Calculated properties

formula & space group & functional & average volume per atom [Å3/atom] \\
\hline
MgKHF$_{2}$ & No. 123 & r2SCAN+rVV10 & 12.5 \\